First-principles data

formula & system & method & remark & result \\
\hline
Q³ α-cristobalite SiO2(101) surface (4.9 SiOH nm⁻²) & band of the antisymmetric Si-O stretch of O bonded to two Si (2 modes per cell) at the reacting site after the step O-H* + SiPh(OMe)3 → O-SiPh(OMe)2* + MeOH, supercell cross-section 1.6 nm² & DFT (PBEsol) & not checked against measurements; another conformer than in r2SCAN+rVV10; the product may have lower forms & per-cell infrared absorption intensity for light polarized normal to the surface 270 km/mol \\
Si(100)-2×1 saturated with one NH2 and one H per dimer (NH2 groups aligned on one side of the row) & band of the antisymmetric N-H stretch of weakly hydrogen-bonded NH2 bonded to Si (one mode per cell) at the reacting site after the step N-H* + SiMe3(NMe2) → N-SiMe3* + HNMe2, supercell cross-section 1.2 nm² & DFT (PBEsol) & not checked against measurements; the product may have lower forms & per-cell infrared absorption intensity for light polarized normal to the surface 4.2 km/mol \\
(0001) surface of β-Si3N4 bearing 6.0 OH and 6.0 NH per square nanometer & band of the umbrella of CH3 bonded to Si (3 modes per cell) at the reacting site after the step O-H* + SiMe3(NMe2) → O-SiMe3* + HNMe2, supercell cross-section 1.5 nm² & DFT (PBEsol) & not checked against measurements; the product may have lower forms; rough, from few k-points & IR band intensity per simulation cell (sum over both field directions parallel to the surface) 87 km/mol \\